First-principles data

- pristine C54 TiSi<sub>2</sub>(001), surface Ti atom (bonded to 8 Si, and to Cl of the adsorbate; level with the adsorbate-free surface's top heavy atom; one of 2 alike) beside reacted SiMe2Cl2 (split into C2H6ClSi (on Si and Ti) and Cl (on Ti)), at a coverage of 0.64/nm²: r2SCAN on r2SCAN+rVV10 geometries (remark: the thin slab distorts; the surface is metastable, as it has a lower form; other products may be lower) ground-state Bader charge of Ti 1.29 e, q<sub>Bader</sub>(Ti) with the core hole (hole charge included) 0.89 e, initial-state Ti 2p3/2 CLS range over like atoms (max − min) 0.22 eV